Calculated properties

At the PBEsol level, Hf5Se3S [Cm, #8] (at the lattice parameters of Ti5Se3S) shows a mean density of states in a window of roughly ±0.2 eV centred on EF of 0.459 states/eV per atom.
According to PBEsol, the lead tin oxide PbSn4O9 [C2, #5] has a mean atomic volume of 15.6 Å³ per atom.
According to PBEsol, Ti2Sb [P63/mmc] has a mean atomic volume of 17.6 Å³ per atom.
At the PBEsol level, Pb5Ge4Si7 [Pm] (+1.8% shear strain between [010] and [001]) shows a calculated band gap of 0.00 eV.
According to PET-OMat-S+D3(BJ) (machine-learned potential), the barium zirconium titanium oxide Ba3ZrTi2O9 [Amm2, #38] has a mean atomic volume of 13.6 Å³ per atom.
According to HSE06, the cesium zinc silicide Cs2ZnSi [Cmcm, #63] (biaxial ε∥ = -1%, (001) plane) has a calculated band gap of 1.00 eV.
According to SevenNet-0 (machine-learned potential), ScRu2GeSi [I4mm] has a modulus of rigidity (Hill average) of 30.41 GPa, a modulus of elasticity (Hill average) of 85.51 GPa, an elastic stiffness c11 of 204.1 GPa, an elastic stiffness c12 of 120.1 GPa, an elastic stiffness c13 of 124.0 GPa and an elastic stiffness c33 of 217.9 GPa.
According to optB86b-vdW, ScIr2Cd intermetallic [Fm-3m, #225] has an elastic stiffness c44 of 103.2 GPa, an isotropic Poisson ratio (VRH) of 0.345, a longitudinal sound velocity vl (polycrystalline) of 4.387 km s⁻¹, a transverse sound velocity vt of the polycrystalline aggregate of 2.133 km s⁻¹ and a ΘD (elastic) of 279.9 K.
According to HSE06, SrInAlSe4 [P4/nbm] has a formation energy of -1.30 eV atom⁻¹.
According to r2SCAN-L, the iron mercury oxide FeHgO [C2/m, #12] (ferromagnetic (010) planes stacked antiferromagnetically) (remark: doubtful: the cells may differ in a second way, such as a distortion that only some of them made, so their differences needn't come from the stated change) has a mean density of states in a window of roughly ±0.2 eV centred on EF of 0.575 states/eV per atom.
At the HSE06 level, Ta2Co2AlSb [I-42d] shows a formation energy of -0.29 eV atom⁻¹.
At the PBEsol level, K2CuAgHf2Se6 [Amm2] (on the lattice of K2CuAgHf2S6) shows a strong-absorption edge at α = 10 × 10⁴ cm⁻¹ of 1.754 eV, an optical reflectance for 589 nm light of 38.30 %, a RI at 589 nm of 3.944, an extinction coefficient at 589 nm of 1.062, a RI at 193 nm of 1.936 and an extinction coefficient at 193 nm of 1.713.
At the BEEF-vdW level, the copper germanide Cu6Ge [R-3m, #166] shows a formation energy of 0.03 eV atom⁻¹.
According to LDA, Ge2SeTe [Cm, #8] (biaxial ε∥ = +1.5%, (001) plane) has an energy difference ΔE with respect to the unstrained lattice of 2.559 meV per atom and a mean in-plane stress (negative in compression) of 1.223 GPa.
According to PBEsol, Al2InVBa2S8 [P-42m, #111] has an elastic stiffness c44 of 11.78 GPa, a largest local magnetic moment (spin contribution) of 1.703 μB, an isotropic Poisson ratio (VRH) of 0.296, a longitudinal sound velocity vl (polycrystalline) of 3.989 km s⁻¹, a transverse sound velocity vt of the polycrystalline aggregate of 2.145 km s⁻¹ and a ΘD (elastic) of 241.0 K.
At the PBEsol level, NaTi2Cl6 [P-31m] (remark: doubtful: it relaxed to a cell whose proportions differ from the given one's by over 8%) shows a bulk modulus K of 26 GPa.
At the PET-OMat-S (machine-learned potential) level, Co4Ni4Si3Ge [Pm, #6] shows a modulus of rigidity (Hill average) of 78.86 GPa, a modulus of elasticity (Hill average) of 209.1 GPa, an isotropic Poisson ratio (VRH) of 0.326, a longitudinal sound velocity vl (polycrystalline) of 6.224 km s⁻¹, a transverse sound velocity vt of the polycrystalline aggregate of 3.165 km s⁻¹ and a ΘD (elastic) of 474.4 K.
According to LDA+SOC, disodium selenide [Pn-3m, #224] (at the lattice parameters of Ag2Se) has an electron effective mass of 0.23 mₑ.
At the r²SCAN level, the lead strontium tantalum oxide Pb3SrTa2O9 [P-3m1, #164] shows an electron effective mass of 0.53 mₑ.
At the PBEsol level, WRuCoAl intermetallic [Pmmm, #47] shows a calculated band gap of 0.00 eV.
At the MACE-MPA-0 (machine-learned potential) level, the scandium titanium bismuth oxide Sc2TiBiO6 [R3, #146] shows a mean atomic volume of 12.7 Å³ per atom.
According to HSE06, MgLi2SiS4 [I-4, #82] (biaxial ε∥ = -2%, (001) plane) has a lattice parameter a of 5.473 Å, a unit-cell edge length c of 10.62 Å, a crystallographic density Dx of 2.030 g/cm^3, an average distance from each atom to its closest neighbor of 2.240 Å, a shortest Si–neighbor distance in the first coordination shell of 2.126 Å and a maximum first-shell bond length around silicon of 2.126 Å.
According to LDA, Ir2C [Pnnm] (on the lattice of Co2C) has a mean density of states in a window of roughly ±0.2 eV centred on EF of 0.302 states/eV per atom.
According to PBEsol, Cs2PbHgCl6 [P4/mmm] (P4/mmm order with 67% unlike pairs) has a total energy with respect to the Fm-3m-ordered phase of 6.397 meV per atom.
According to WC, KAsHf2O6 [Amm2] has a calculated min. direct gap of 3.606 eV.
At the PBEsol level, MnHg3Se4 [P-43m] (spins alternating (110) planes) shows a magnetic moment of 0.00 μB/atom.
According to r²SCAN, Y4Zn3In intermetallic [R-3m, #166] (+2% (11-20) biaxial strain, out-of-plane dimension fixed) has an average distance from each atom to its closest neighbor of 3.094 Å, a shortest Zn–neighbor distance in the first coordination shell of 3.071 Å and a maximum first-shell bond length around zinc of 3.711 Å.
At the MS0 level, indium monobismuthide [C2/m, #12] (remark: doubtful: it includes the strain energy of another functional's geometry) shows an E − E(P2/m order, 50% unlike pairs) of -28.73 meV per atom.
At the r²SCAN level, NaBaCdAs [P4/nmm] shows a softest optical mode frequency at q = 0 (negative if unstable) of 28.27 cm^-1.
At the LDA+U level, the bismuth vanadium chloride BiVCl6 [R-3, #148] shows a largest local magnetic moment (spin contribution) of 1.865 μB.
According to PBEsol, the sodium scandium telluride NaScTe2 [R-3m, #166] (at the lattice parameters of NaLuTe2) has a bulk modulus K of 27 GPa.
According to HSE06, lanthanum metal [I4/mmm, #139] has a mean density of states in a window of roughly ±0.4 eV centred on EF of 1.413 states/eV per atom.